We ran HSE06 on CrSn4C5 in P3m1, trigonal and found that its density of states within about 0.2 eV of the Fermi level is 0.054 states/eV per atom, its spin polarisation near the Fermi level is 89.47 % and its largest spin moment on one atom is 2.510 μB. When RuH3 in Pm-3m (on the lattice of FeH3) is calculated with r²SCAN, the density of states within about 0.2 eV of the Fermi level is 0.233 states/eV per atom, the mean Fermi velocity is 8.006 10⁵ m/s, the elastic constant C11 is 1111 GPa and the elastic constant C44 is 108.3 GPa. We ran HSE06 on a nanosheet of TaMoS2Se2 (uniaxial strain ε_xx = +4%, x ∥ shortest lattice vector) and found that its density of states within about 0.2 eV of the Fermi level is 0.227 states/eV per atom, its energy relative to the unstrained cell is 16.22 meV/atom and its uniaxial stress, positive in tension is 4.153 N/m. We ran HSE12s on Co2NiPd in P21/m, monoclinic (remark: doubtful: the run may have ended in a false, metastable or unconverged electronic or spin state) and found that its density of states within about 0.2 eV of the Fermi level is 0.257 states/eV per atom, its spin polarisation near the Fermi level is -25.79 % and its largest spin moment on one atom is 2.303 μB.